post-aragonite calcium carbonate / DFT (PBEsol) (remark: doubtful) / effective mass of electrons 1.88 m0
KLiTlAs (potassium lithium thallium arsenide) (R3m, No. 160) / MVS / effective mass of electrons 0.36 m0
Sc-Ir-Ni-Pt compound Sc₂IrNi₂Pt (C2/c, No. 15), +3.38% shear strain between [001] and [010] / vdW-DF2 / theoretical energy gap 0.00 eV
Ba₂SSe₃Si (P2₁/m, No. 11) / HSE06 hybrid DFT / theoretical energy gap 3.33 eV
CCr₄Ge₂N (P3̄m1, No. 164), no spin / v2-sregTM / theoretical energy gap 0.00 eV
YFe₂O₆ (yttrium iron oxide) (P3̄1m, No. 162) / HSEsol / magnetic moment 0.56 μB/atom
α-tin(II) selenide (Pnma, No. 62) / r2SCAN+rVV10 / hole effective mass (harmonic mean over directions) 0.316 m0 / median of the energy distribution of optical transitions 3.133 eV [experimental value: hole mass = 0.15 m_e (orthorhombic, density-of-states)]
V₅Se₄ (vanadium selenide) (I4/m, No. 87), +3% uniaxial strain along [100] / r2SCAN meta-GGA / c 3.323 angstrom / D_calc 6.534 g/cm3 / average nearest-neighbor distance 2.498 angstrom / shortest Se nearest-neighbour distance 2.467 angstrom / longest Se–neighbour distance in the first coordination sphere 2.665 angstrom / average transverse strain -0.977 %
AlHf2NbO8 (I-4m2), -2.4% biaxial strain in the (001) plane, other dimensions held / DD-RSH-CAM / theoretical minimum direct band gap 5.285 eV / median of the energy distribution of optical transitions 11.61 eV
V4ZrS10 (P-3m1), -3% biaxial strain in the (0001) plane / r2SCAN+rVV10 / unit cell dimension a 3.258 angstrom / c 29.08 angstrom / D_calc 3.824 g/cm3 / average nearest-neighbor distance 2.384 angstrom / shortest S nearest-neighbour distance 2.357 angstrom / longest S–neighbour distance in the first coordination sphere 2.493 angstrom
ordered HfZrMo₀.₇₅W₀.₂₅Ir (P4̄3m, No. 215), +1.5% biaxial strain in the (001) plane / r2SCAN+SOC / volume 18.0 A^3/atom
AlInS₃ (aluminum indium sulfide) (R3m, No. 160) / ωB97X / theoretical minimum direct band gap 7.477 eV